DFT results

SCAN gives O4PtSe (I-4) a mean electron effective mass of 0.68 m_e.

r²SCAN+rVV10 predicts that ClCsF6 (R-3m) (remark: doubtful) has a mean electron effective mass of 2.18 m_e.

r²SCAN-L gives Be2Cd4STe5 (P3m1) a mean electron effective mass of 0.17 m_e.

OFR2 predicts that LaNaTe2 (R-3m) has a mean electron effective mass of 0.50 m_e.